DFT results

According to r²SCAN+rVV10, a free-standing (010) film of 6 cation layers cut from polar orthorhombic (Pca21) HfO2 (polar axis c, with 2 H2O taken up on each face per 26 Å² cell) (remark: not checked against measurements) has a ⟨d$_{bond}$⟩ in cation layer 1 from the surface (both faces averaged) of 2.119 Å, a ⟨d$_{bond}$⟩ in cation layer 2 from the surface (both faces averaged) of 2.132 Å and a ⟨d$_{bond}$⟩ in cation layer 3 from the surface (both faces averaged) of 2.132 Å.
According to r²SCAN+rVV10, a free-standing (110) slab of monoclinic (P21/c) ZrO$_{2}$ with 8 cation layers (exchange of one O for 2 Cl on both faces, 1 per face per 39 Å² cell) (remark: not checked against measurements) has a ⟨d$_{bond}$⟩ in cation layer 1 from the surface (both faces averaged) of 2.170 Å, a ⟨d$_{bond}$⟩ in cation layer 2 from the surface (both faces averaged) of 2.164 Å, a ⟨d$_{bond}$⟩ in cation layer 3 from the surface (both faces averaged) of 2.138 Å and a ⟨d$_{bond}$⟩ in cation layer 4 from the surface (both faces averaged) of 2.142 Å.
At the r²SCAN+rVV10 level, a free-standing Hf$_{0.5}$Zr$_{0.5}$O$_{2}$ slab (parent phase: non-polar orthorhombic Pbcn, orientation: (111), cation layers: 4) (indices based on a 4.9 × 5.7 × 5.2 Å unit cell, layered Hf/Zr ordering, bare surfaces) (remark: not checked against measurements; it may have no barrier to the lower form; only metastable) shows an average bond length in cation layer 1 from the surface with the higher vacuum level of 2.053 Å, an average bond length in cation layer 2 from the surface with the higher vacuum level of 2.086 Å, an average bond length in cation layer 3 from the surface with the higher vacuum level of 2.087 Å and an average bond length in cation layer 4 from the surface with the higher vacuum level of 2.058 Å.